Relaxed structures from a DFT study of S on Sb's site at the Al core of the 30° Shockley partial in AlSb (F-43m)

They can include metastable forms and reference structures, such as a clean host or a free molecule. Learned potentials proposed many of the starting structures, and made any amorphous part.

The defect in the perfect supercell (Al288SSb287, charge -1), relaxed in r2SCAN:
576
Lattice="22.7057 -21.4071 0 22.7057 21.4071 0 0 0 17.4789" pbc="T T T"
Al 22.701 -21.406 0.001
Sb 22.709 -18.73 0
Al 25.233 -17.83 -0.001
Sb 17.66 -15.174 -0.001
Al 20.182 -14.277 -0.001
Sb 12.615 -11.598 0.001
Al 15.138 -10.706 0
Sb 15.135 -8.029 0
Sb 22.7 -8.03 -0.001
Al 10.089 -7.133 0.002
Al 17.659 -7.137 -0.002
Al 25.224 -7.139 -0.001
Sb 10.089 -4.457 0.002
Sb 17.659 -4.46 -0.001
Sb 40.353 -4.472 0.008
Al 5.042 -3.562 0.003
Al 12.612 -3.564 0
Sb 5.045 -0.885 0.002
Sb 12.613 -0.888 0.003
Sb 20.183 -0.894 0
Sb 42.884 -0.896 0.002
Al 7.567 0.011 0.001
Al 15.137 0.002 0.004
Al 30.274 0.002 0
Sb 7.571 2.687 0.002
Sb 15.138 2.677 0.015
Sb 22.707 2.674 0.003
Sb 30.273 2.678 0.002
Al 10.091 3.586 0.002
Al 17.662 3.567 0.011
Al 32.798 3.561 -0.001
Al 40.36 3.555 0
Sb 17.665 6.24 0.024
Sb 25.23 6.243 0.006
Sb 32.798 6.24 0.001
Sb 10.099 6.262 0.006
Al 20.186 7.135 0.015
Al 27.752 7.137 0.003
Al 35.321 7.131 0.001
Sb 20.188 9.81 0.025
Sb 27.752 9.814 0.007
Al 22.708 10.704 0.014
Al 30.275 10.704 0.004
Sb 22.706 13.38 0.017
Sb 30.272 13.381 0.005
Al 25.227 14.275 0.008
Sb 25.226 16.951 0.005
Al 20.168 17.835 0.004
Al 12.635 7.111 0.053
Sb 12.651 9.765 0.126
Al 15.157 10.69 0.057
Sb 15.196 13.361 0.127
Al 17.692 14.261 0.055
Sb 33.941 -7.945 2.045
Sb 26.584 -8.02 2.132
Al 29.154 -7.147 2.078
Sb 29.036 -4.478 2.133
Al 31.593 -3.7 2.078
Sb 31.559 -0.986 2.133
Al 21.444 -17.84 2.184
Sb 21.453 -15.162 2.182
Sb 29.025 -15.149 2.183
Al 16.398 -14.28 2.184
Al 23.979 -14.265 2.18
Sb 16.399 -11.602 2.184
Sb 23.989 -11.589 2.175
Sb 31.575 -11.566 2.176
Al 11.354 -10.705 2.186
Al 18.922 -10.708 2.182
Al 26.52 -10.694 2.167
Sb 11.349 -8.027 2.186
Sb 18.919 -8.031 2.183
Al 13.872 -7.135 2.183
Al 21.443 -7.139 2.18
Sb 6.304 -4.455 2.188
Sb 13.872 -4.458 2.185
Sb 21.447 -4.463 2.176
Sb 36.568 -4.507 2.176
Al 8.827 -3.562 2.187
Al 16.396 -3.566 2.184
Al 23.974 -3.571 2.166
Al 39.075 -3.591 2.19
Sb 1.259 -0.889 2.187
Sb 8.828 -0.886 2.187
Sb 16.396 -0.89 2.19
Sb 23.968 -0.894 2.176
Sb 39.097 -0.909 2.184
Al 3.782 0.007 2.187
Al 11.35 0.01 2.187
Al 18.92 0 2.185
Al 26.494 -0.008 2.167
Al 34.059 -0.034 2.169
Al 41.617 -0.009 2.187
Sb 3.788 2.683 2.185
Sb 11.352 2.685 2.189
Sb 18.921 2.675 2.195
Sb 26.492 2.671 2.179
Sb 34.058 2.65 2.177
Sb 41.627 2.67 2.185
Al 6.311 3.583 2.186
Al 13.882 3.561 2.209
Al 21.444 3.568 2.188
Al 29.014 3.568 2.183
Al 36.578 3.55 2.181
Sb 13.889 6.227 2.236
Sb 21.445 6.244 2.2
Sb 29.013 6.245 2.188
Sb 36.581 6.231 2.183
Al 16.408 7.13 2.217
Al 23.967 7.137 2.191
Al 31.537 7.133 2.186
Al 8.841 7.172 2.189
Sb 16.416 9.8 2.238
Sb 23.968 9.814 2.199
Sb 31.537 9.811 2.188
Al 18.931 10.698 2.217
Al 26.489 10.708 2.191
Sb 18.943 13.373 2.238
Sb 26.487 13.384 2.195
Al 21.454 14.27 2.212
Al 29.01 14.275 2.19
Sb 21.437 16.947 2.191
Al 23.959 17.842 2.189
Al 34.084 -10.575 2.256
Al 36.469 -7.203 2.256
Sb 22.74 -8.026 4.344
Sb 30.33 -8.019 4.329
Al 25.283 -7.145 4.318
Sb 25.245 -4.467 4.341
Sb 32.807 -4.516 4.329
Al 27.776 -3.587 4.326
Sb 27.763 -0.907 4.342
Al 30.3 -0.05 4.319
Sb 30.283 2.64 4.347
Sb 22.706 -18.731 4.37
Al 25.229 -17.835 4.37
Sb 17.664 -15.167 4.368
Sb 25.235 -15.159 4.368
Al 20.188 -14.272 4.367
Al 27.759 -14.261 4.367
Sb 12.614 -11.602 4.37
Sb 20.193 -11.595 4.364
Sb 27.767 -11.588 4.362
Al 15.137 -10.708 4.368
Al 22.72 -10.702 4.358
Al 30.294 -10.69 4.351
Sb 15.131 -8.031 4.367
Al 32.903 -7.211 4.361
Al 10.089 -7.133 4.371
Al 17.652 -7.137 4.363
Sb 10.088 -4.456 4.372
Sb 17.657 -4.461 4.366
Sb 40.356 -4.467 4.376
Al 5.041 -3.563 4.373
Al 12.611 -3.563 4.37
Al 20.182 -3.57 4.358
Al 35.314 -3.593 4.352
Sb 5.044 -0.887 4.372
Sb 12.611 -0.887 4.373
Sb 20.181 -0.894 4.367
Sb 35.319 -0.911 4.363
Sb 42.884 -0.896 4.372
Al 7.567 0.009 4.372
Al 15.137 0.001 4.38
Al 22.704 -0.001 4.359
Al 37.837 -0.013 4.368
Al 45.406 0 4.372
Sb 7.57 2.684 4.372
Sb 15.138 2.674 4.395
Sb 22.706 2.675 4.37
Sb 37.843 2.666 4.368
Al 10.092 3.583 4.375
Al 17.662 3.566 4.385
Al 25.229 3.568 4.362
Al 32.799 3.551 4.36
Al 40.364 3.562 4.369
Sb 17.665 6.239 4.401
Sb 25.23 6.244 4.373
Sb 32.798 6.232 4.367
Sb 10.095 6.257 4.375
Al 20.186 7.135 4.389
Al 27.751 7.142 4.368
Al 35.32 7.127 4.368
Al 12.617 7.155 4.406
Sb 12.612 9.823 4.417
Sb 20.189 9.809 4.402
Sb 27.752 9.818 4.374
Al 15.133 10.706 4.414
Al 22.708 10.704 4.388
Al 30.276 10.705 4.372
Sb 15.126 13.378 4.418
Sb 22.708 13.38 4.398
Sb 30.272 13.382 4.374
Al 17.643 14.263 4.407
Al 25.228 14.275 4.384
Sb 25.224 16.951 4.375
Al 20.17 17.834 4.376
Sb 23.975 -11.594 6.548
Al 18.926 -10.706 6.548
Al 26.501 -10.7 6.543
Sb 18.923 -8.03 6.539
Sb 26.506 -8.025 6.528
Al 21.449 -7.14 6.52
Al 29.04 -7.142 6.498
Sb 21.446 -4.463 6.537
Sb 29.018 -4.465 6.523
Al 23.971 -3.573 6.522
Al 31.55 -3.593 6.498
Sb 23.97 -0.895 6.536
Sb 31.538 -0.91 6.529
Al 26.495 -0.004 6.523
Al 34.059 -0.013 6.544
Sb 26.493 2.673 6.54
Sb 34.059 2.666 6.549
Al 29.017 3.563 6.523
Sb 29.015 6.241 6.543
Al 21.443 -17.84 6.555
Sb 21.448 -15.164 6.553
Sb 29.018 -15.155 6.556
Al 16.401 -14.276 6.553
Al 23.972 -14.269 6.552
Sb 16.402 -11.599 6.552
Sb 31.544 -11.582 6.554
Al 11.354 -10.706 6.554
Sb 11.35 -8.028 6.555
Al 36.57 -7.155 6.611
Al 13.872 -7.135 6.553
Sb 6.304 -4.455 6.558
Sb 13.873 -4.458 6.554
Sb 36.571 -4.473 6.555
Al 8.827 -3.562 6.557
Al 16.398 -3.569 6.554
Al 39.09 -3.579 6.561
Sb 1.258 -0.891 6.558
Sb 8.828 -0.885 6.557
Sb 16.398 -0.893 6.562
Sb 39.099 -0.901 6.556
Al 3.781 0.004 6.557
Al 11.351 0.01 6.558
Al 18.922 -0.004 6.555
Al 41.62 -0.006 6.557
Sb 3.785 2.68 6.556
Sb 11.352 2.685 6.561
Sb 18.925 2.671 6.565
Sb 41.626 2.671 6.555
Al 6.308 3.577 6.557
Al 13.874 3.584 6.577
Al 21.447 3.565 6.558
Al 36.581 3.559 6.553
Sb 21.449 6.241 6.569
Sb 36.583 6.238 6.554
Sb 13.87 6.26 6.597
Al 16.397 7.14 6.583
Al 23.971 7.135 6.561
Al 31.539 7.13 6.551
Al 8.835 7.153 6.559
Sb 16.396 9.813 6.597
Sb 23.973 9.811 6.568
Sb 31.538 9.809 6.555
Al 11.366 10.72 6.61
Al 18.917 10.704 6.584
Al 26.493 10.708 6.561
Sb 18.904 13.38 6.598
Sb 26.49 13.384 6.567
Al 21.429 14.269 6.58
Al 29.012 14.275 6.561
Sb 21.436 16.945 6.563
Al 23.959 17.839 6.561
Sb 34.044 -8.018 6.67
Sb 22.705 -18.732 8.741
Al 25.228 -17.836 8.741
Sb 17.661 -15.168 8.739
Sb 25.232 -15.161 8.739
Al 20.184 -14.275 8.738
Al 27.756 -14.263 8.74
Sb 12.617 -11.597 8.739
Sb 20.185 -11.599 8.736
Sb 27.756 -11.589 8.736
Al 15.14 -10.706 8.737
Al 22.709 -10.706 8.732
Al 30.28 -10.692 8.737
Sb 15.137 -8.029 8.734
Sb 22.683 -8.031 8.713
Sb 30.273 -8.018 8.709
Al 10.091 -7.133 8.741
Al 17.662 -7.139 8.727
Al 25.199 -7.135 8.688
Sb 10.09 -4.456 8.741
Sb 17.661 -4.463 8.735
Sb 25.218 -4.458 8.71
Sb 32.787 -4.464 8.709
Al 5.041 -3.564 8.744
Al 12.613 -3.563 8.74
Al 20.186 -3.573 8.727
Al 27.74 -3.561 8.696
Al 35.311 -3.579 8.738
Sb 5.044 -0.888 8.742
Sb 12.613 -0.887 8.743
Sb 20.186 -0.897 8.735
Sb 27.745 -0.884 8.711
Sb 35.315 -0.9 8.737
Sb 42.883 -0.896 8.743
Al 7.567 0.008 8.743
Al 15.136 0.006 8.747
Al 22.71 -0.005 8.726
Al 30.263 0.025 8.69
Al 37.837 -0.01 8.741
Sb 7.569 2.684 8.743
Sb 22.71 2.672 8.738
Sb 30.269 2.696 8.715
Sb 37.842 2.669 8.74
Al 10.092 3.582 8.747
Al 25.234 3.564 8.73
Al 32.8 3.563 8.733
Al 40.364 3.562 8.74
Sb 25.233 6.241 8.742
Sb 32.8 6.241 8.738
Sb 10.092 6.257 8.749
Al 27.756 7.134 8.732
Al 35.323 7.132 8.739
Sb 27.755 9.812 8.742
Al 30.278 10.704 8.741
Sb 30.275 13.381 8.744
Sb 25.224 16.95 8.746
Al 20.171 17.833 8.748
Al 22.7 21.406 8.743
Sb 40.354 -4.466 8.75
Sb 15.136 2.682 8.758
Al 17.663 3.565 8.75
Sb 17.665 6.239 8.759
Al 20.186 7.134 8.755
Al 12.61 7.169 8.786
Sb 12.596 9.848 8.823
Sb 20.189 9.809 8.761
Al 15.127 10.71 8.78
Al 22.709 10.703 8.753
Sb 15.097 13.384 8.824
Sb 22.7 13.379 8.76
Al 17.627 14.265 8.787
Al 25.222 14.273 8.751
Al 32.804 -7.141 8.897
Al 28.929 -7.119 10.827
Al 31.491 -3.497 10.828
Al 21.442 -17.843 10.926
Sb 21.446 -15.167 10.925
Sb 29.017 -15.152 10.928
Al 16.399 -14.276 10.925
Al 23.97 -14.271 10.925
Sb 16.399 -11.599 10.923
Sb 23.97 -11.597 10.92
Sb 31.538 -11.577 10.931
Al 11.356 -10.703 10.925
Al 18.922 -10.708 10.921
Al 26.494 -10.698 10.92
Sb 11.355 -8.026 10.925
Sb 18.912 -8.031 10.916
Sb 26.425 -8.024 10.877
Al 13.878 -7.135 10.922
Al 21.433 -7.138 10.905
Sb 6.306 -4.456 10.928
Sb 13.876 -4.458 10.924
Sb 21.442 -4.462 10.913
Sb 36.565 -4.47 10.932
Sb 28.986 -4.442 10.879
Al 8.829 -3.561 10.927
Al 16.4 -3.569 10.921
Al 23.966 -3.569 10.904
Al 39.087 -3.581 10.933
Sb 1.257 -0.892 10.928
Sb 8.829 -0.885 10.928
Sb 16.401 -0.893 10.927
Sb 23.966 -0.893 10.912
Sb 39.096 -0.902 10.929
Sb 31.51 -0.835 10.879
Al 3.781 0.005 10.927
Al 11.353 0.01 10.929
Al 18.926 -0.004 10.923
Al 26.49 -0.001 10.905
Al 34.054 -0.008 10.921
Al 41.618 -0.008 10.928
Sb 3.785 2.681 10.927
Sb 11.354 2.686 10.932
Sb 18.926 2.672 10.932
Sb 26.491 2.677 10.916
Sb 34.059 2.671 10.922
Sb 41.625 2.669 10.926
Al 6.309 3.58 10.927
Al 13.876 3.583 10.944
Al 21.45 3.564 10.926
Al 29.011 3.578 10.908
Al 36.581 3.561 10.925
Sb 21.45 6.24 10.936
Sb 36.583 6.239 10.925
Sb 29.013 6.252 10.92
Al 16.405 7.131 10.945
Al 23.972 7.134 10.929
Al 31.539 7.135 10.923
Al 8.835 7.156 10.932
Sb 16.412 9.802 10.946
Sb 23.972 9.81 10.935
Sb 31.539 9.812 10.926
Al 18.928 10.699 10.946
Al 26.494 10.703 10.929
Sb 26.491 13.38 10.932
Al 21.431 14.268 10.946
Al 29.013 14.274 10.929
Sb 21.436 16.944 10.934
Al 23.959 17.839 10.931
Al 34.041 -10.621 11.012
Al 36.498 -7.147 11.013
Sb 13.876 6.261 10.963
Sb 18.906 13.374 10.963
Sb 33.942 -7.946 11.231
Sb 30.11 -8.005 13.012
Sb 32.72 -4.315 13.012
Sb 22.705 -18.733 13.111
Al 25.229 -17.835 13.112
Sb 17.66 -15.171 13.11
Sb 25.234 -15.16 13.111
Al 20.182 -14.277 13.109
Al 27.758 -14.257 13.114
Sb 12.616 -11.596 13.11
Sb 20.182 -11.601 13.107
Sb 27.761 -11.585 13.111
Al 15.139 -10.705 13.109
Al 22.705 -10.707 13.104
Al 30.28 -10.661 13.102
Sb 15.136 -8.028 13.108
Sb 22.681 -8.03 13.093
Al 10.092 -7.133 13.11
Al 17.66 -7.138 13.106
Al 25.197 -7.132 13.079
Sb 10.091 -4.457 13.111
Sb 17.659 -4.461 13.107
Sb 25.224 -4.457 13.089
Sb 40.353 -4.476 13.117
Al 5.043 -3.562 13.113
Al 12.614 -3.564 13.109
Al 20.184 -3.571 13.102
Al 27.752 -3.57 13.088
Al 35.281 -3.59 13.103
Sb 5.046 -0.885 13.112
Sb 12.614 -0.888 13.112
Sb 20.185 -0.895 13.108
Sb 27.745 -0.891 13.09
Sb 35.312 -0.908 13.113
Sb 42.881 -0.901 13.114
Al 7.569 0.012 13.113
Al 15.139 0.001 13.113
Al 22.709 -0.003 13.102
Al 30.259 0.025 13.08
Al 37.831 -0.015 13.115
Al 45.404 -0.002 13.114
Sb 7.573 2.689 13.112
Sb 15.14 2.676 13.121
Sb 22.709 2.673 13.111
Sb 30.267 2.697 13.096
Sb 37.841 2.664 13.111
Al 10.096 3.585 13.118
Al 17.665 3.566 13.118
Al 25.232 3.567 13.105
Al 32.798 3.566 13.106
Al 40.361 3.558 13.111
Sb 17.666 6.24 13.13
Sb 25.232 6.243 13.114
Sb 32.799 6.244 13.109
Sb 10.102 6.262 13.116
Al 20.188 7.133 13.123
Al 27.754 7.137 13.111
Al 35.322 7.134 13.11
Sb 20.189 9.808 13.131
Sb 27.754 9.813 13.115
Al 15.163 10.685 13.135
Al 22.709 10.702 13.122
Al 30.277 10.704 13.112
Sb 22.707 13.378 13.124
Sb 30.275 13.381 13.113
Al 25.228 14.273 13.117
Sb 25.227 16.95 13.115
Al 20.17 17.83 13.119
Al 12.62 7.163 13.153
Sb 12.63 9.846 13.166
Sb 15.111 13.353 13.166
Al 17.637 14.258 13.154
Al 32.509 -6.934 13.428
Al 21.433 -17.853 15.295
Sb 21.441 -15.175 15.294
Sb 29.057 -15.116 15.294
Al 16.4 -14.275 15.295
Al 23.964 -14.276 15.294
Sb 16.4 -11.598 15.294
Sb 23.965 -11.602 15.29
Sb 31.635 -11.486 15.28
Al 11.354 -10.704 15.296
Al 18.923 -10.706 15.293
Al 26.487 -10.701 15.291
Sb 11.352 -8.027 15.296
Sb 18.919 -8.03 15.292
Sb 26.421 -8.029 15.272
Al 28.938 -7.169 15.256
Al 13.875 -7.135 15.294
Al 21.443 -7.138 15.289
Sb 36.512 -4.591 15.281
Sb 6.306 -4.456 15.297
Sb 13.874 -4.458 15.294
Sb 21.444 -4.462 15.287
Sb 29.028 -4.473 15.254
Al 8.828 -3.562 15.296
Al 16.399 -3.568 15.293
Al 23.969 -3.572 15.28
Al 39.044 -3.645 15.296
Al 31.541 -3.49 15.257
Sb 39.075 -0.951 15.295
Sb 1.265 -0.885 15.297
Sb 8.83 -0.886 15.296
Sb 16.399 -0.892 15.298
Sb 23.968 -0.894 15.287
Sb 31.511 -0.831 15.274
Al 3.788 0.016 15.296
Al 11.353 0.008 15.297
Al 18.924 -0.002 15.294
Al 26.493 -0.002 15.281
Al 34.053 -0.004 15.292
Al 41.599 -0.033 15.297
Sb 3.801 2.696 15.295
Sb 11.355 2.683 15.301
Sb 18.924 2.673 15.303
Sb 26.491 2.675 15.29
Sb 34.06 2.674 15.292
Sb 41.615 2.65 15.295
Al 6.326 3.606 15.296
Al 13.88 3.572 15.307
Al 21.447 3.566 15.297
Al 29.013 3.568 15.292
Al 36.581 3.563 15.295
Sb 13.883 6.244 15.326
Sb 21.448 6.242 15.307
Sb 29.014 6.245 15.297
Sb 36.583 6.24 15.295
Al 16.407 7.134 15.318
Al 23.97 7.135 15.301
Al 31.538 7.134 15.295
Al 8.882 7.219 15.295
Sb 16.409 9.806 15.333
Sb 23.971 9.811 15.306
Sb 31.537 9.811 15.297
Al 18.927 10.699 15.319
Al 26.492 10.705 15.301
Sb 18.925 13.374 15.328
Sb 26.49 13.382 15.302
Al 21.444 14.27 15.309
Al 29.012 14.274 15.298
Sb 21.442 16.947 15.302
Al 23.964 17.844 15.299
Al 36.596 -7.3 15.424
Al 11.512 10.749 15.424
S 34.609 -8.414 15.886
Al 32.681 -7.056 16.043
Sb 30.421 -8.009 17.316
Sb 32.828 -4.608 17.317
Al 27.767 -3.581 17.434
Sb 25.244 -15.155 17.475
Al 27.769 -14.25 17.474
Sb 20.185 -11.6 17.477
Sb 27.787 -11.577 17.462
Al 22.709 -10.706 17.476
Al 30.317 -10.668 17.458
Sb 25.235 -4.462 17.461
Al 20.184 -3.57 17.473
Al 35.3 -3.623 17.459
Sb 27.753 -0.9 17.462
Sb 35.314 -0.934 17.464
Al 22.707 -0.002 17.472
Al 37.829 -0.027 17.476
Sb 37.839 2.655 17.476
Al 25.23 3.566 17.477
